{"compound": "Al5C3N", "space_group": "P63/mmc", "system": "holes", "method": "r2SCAN with spin–orbit coupling", "thermopower S with 1e+18 carriers/cm³ at 900 K [uV/K]": 786, "thermopower S with 1e+19 carriers/cm³ at 900 K [uV/K]": 588, "thermopower S with 1e+20 carriers/cm³ at 900 K [uV/K]": 391, "thermopower S with 1e+21 carriers/cm³ at 900 K [uV/K]": 201}
{"compound": "Ba₂GeTe₂Se₂", "space_group": "P2₁/m", "method": "HSE06 with spin–orbit coupling", "intrinsic electrical conductivity divided by the relaxation time at 900 K [×10¹⁸ per Ω m s]": 0.00099}
{"compound": "CrGa4", "space_group": "Im-3m", "method": "r2SCAN", "rate of change of the top mode's frequency with pressure [cm-1/GPa]": 6.2, "Grüneisen constant of the highest-frequency vibration": 1.84, "minimum mode Grüneisen parameter for frequencies at or above 50 cm-1": -1.0, "K_0 [GPa]": 100}
{"compound": "Ba₂As₆O₁₁", "space_group": "P1", "method": "r2SCAN", "remark": "signs depend on the cell's orientation", "Pockels coefficient r13 [pm/V]": -2.29, "Pockels coefficient r33 [pm/V]": -2.23, "Pockels coefficient r11 [pm/V]": 0.65, "Pockels coefficient r62 [pm/V]": 0.61, "Pockels coefficient r61 [pm/V]": 0.45, "Pockels coefficient r63 [pm/V]": 0.37}
{"compound": "disilver trioxide", "space_group": "Fdd2", "method": "r2SCAN", "powder d_eff [pm/V]": 71.6, "d_max for E(2ω) ∥ E(ω) [pm/V]": 120, "Miller δ [pm/V]": 0.064}
{"compound": "YSiF7", "space_group": "P21", "system": "holes", "method": "HSE06 with spin–orbit coupling", "remark": "The holes are so heavy that they may hop rather than move in bands, which the calculation assumes", "maximum S²σ/τ at room temperature [×10¹⁰ W/(m K² s)]": 3.7, "maximum S²σ/τ at 600 K [×10¹⁰ W/(m K² s)]": 4.3, "maximum S²σ/τ at 900 K [×10¹⁰ W/(m K² s)]": 5.8}
{"compound": "K₂Cd(N₃)₄", "space_group": "C2/m", "method": "r2SCAN", "remark": "without LO-TO splitting", "top zone-centre optical mode [cm^-1]": 2205}
{"compound": "antifluorite dimagnesium silicide", "method": "HSE06", "optical dielectric constant": 12.9, "optical refractive index": 3.59, "birefringence magnitude": 0.000, "sub-gap reflectivity R": 0.318, "electronic polarizability [Å³ per formula unit]": 12.1, "expt.": "electronic permittivity 13.3, refractive index 4 (at 550 nm, approximate value)"}